DFT results

HgCl [I4/mmm], +2% biaxial strain in the (100) plane
functional: HSE06@PBE
calculated Eg: 3.19 eV
lab value: unstrained HgCl (I4/mmm): band gap = 3.5 eV

InGaAlN3 (indium gallium aluminum nitride) [P3m1], biaxially strained by -2.25% in the (0001) plane
functional: DFT-PBE
strain energy per atom: 14.53 meV per atom
mean in-plane stress σ∥ (positive = tensile): -8.250 GPa

GeGaSbTe4, freestanding sheet, +3.6% in-plane biaxial strain
functional: DFT-PBE
strain energy per atom: 16.66 meV per atom
mean in-plane 2D stress (positive = tensile): 3.186 N/m

intermetallic LaYRh6Sn4 [P6/mmm]
functional: PET-OMat-S (machine-learned potential)
average volume per atom: 20.1 Å^3/atom

Cs2PbGeI6 [Fm-3m]
functional: DFT-PBEsol
mass per unit volume: 4.924 g/cm^3
nearest-neighbor distance averaged over all atoms: 3.210 Å
length of lattice vector a: 12.08 Å
average nearest-neighbor distance at the 2-coordinate I site: 3.020 Å

YGaAlN3 [P3m1], on the lattice of InGaAlN3
functional: DFT-PBEsol
calculated Eg: 1.79 eV

K6S2HCl [C2]
functional: DFT-PBEsol
mass per unit volume: 1.497 g/cm^3
nearest-neighbor distance averaged over all atoms: 2.838 Å
length of lattice vector a: 8.672 Å
b lattice parameter: 7.563 Å
cell parameter along the c axis: 11.51 Å
cell angle beta (conventional cell): 99.79 °

Nb6BiSb (niobium bismuth antimonide) [Pm-3]
functional: DFT-PBE
remark: doubtful: it includes the strain energy of another functional's geometry
ΔEf: -0.11 eV atom⁻¹

AlVSe4 (aluminum vanadium selenide) [I-4], biaxially strained by -1.2% in the (001) plane
functional: DFT-PBEsol
strain energy per atom: 0.789 meV per atom
mean in-plane stress σ∥ (positive = tensile): -0.348 GPa

B2 PtMn [Pm-3m]
functional: revPBE
remark: not the ground state
net magnetization: 2.24 μ_B/atom

Sc2InN3 (scandium indium nitride) [Immm], biaxially strained by +2.4% in the (001) plane
functional: PET-OMAD-S (machine-learned potential)
lowest Γ-point phonon frequency excluding acoustic modes (imaginary reported as negative): 136.9 cm-1

SiGe5 [I-4m2]
functional: DFT-PBEsol
ΔEf: 0.01 eV atom⁻¹

CdBeSSe [R3m]
functional: PET-OMat-S (machine-learned potential)
ΔEf: -0.59 eV atom⁻¹

SrZrO3 (strontium zirconium oxide) [P4mm]
functional: DFT-PBEsol
remark: doubtful: it includes the strain energy of another functional's geometry
ΔEf: -3.36 eV atom⁻¹
lab value: SrZrO3 (Pnma): formation enthalpy = -1767.3 kJ/mol (298 K)

LuGa2AlO6 [R3], R3 order with 23% unlike pairs
functional: DFT-PBE
mass per unit volume: 6.870 g/cm^3
nearest-neighbor distance averaged over all atoms: 1.955 Å
length of lattice vector a: 5.137 Å
cell parameter along the c axis: 27.76 Å

ordered Ge0.25Si0.75 [P2/m], biaxially strained by -2.4% in the (100) plane
functional: DFT-PBEsol
lowest Γ-point phonon frequency excluding acoustic modes (imaginary reported as negative): 73.51 cm-1